Computed values

According to BEEF-vdW, Sc4As2Se3 in C2/m (remark: doubtful: the gap is so narrow that the bands may be inverted) has an electron effective mass m* of 0.41 m₀.
At the HSE06+D3 level, C10H12N4O5S in P1 (remark: doubtful) shows an electron effective mass m* of 6.59 m₀.
According to HSE06+D3(BJ), C2H6Cd in P21/c has an electron effective mass m* of 0.80 m₀.
According to rVV10, C31H19N3 in Cc (-1.5% biaxial strain in the (001) plane) (remark: doubtful) has an electron effective mass m* of 7.10 m₀.
At the HSE12s level, BaSr2Mg3O6 in C2 shows an electron effective mass m* of 0.43 m₀.
According to DFT (r2SCAN), CsPbBr3 in P4/mbm (+1.2% biaxial strain in the (001) plane) has an electron effective mass m* of 0.25 m₀.
According to DFT (PBEsol), CdZn3S2Se2 in Cmm2 (on the lattice of PbZn3S2Se2) has an electron effective mass m* of 0.10 m₀.
At the r2SCAN+D3(BJ) level, C18H16Cl2N4Pd in P-1 (remark: doubtful) shows an electron effective mass m* of 8.29 m₀.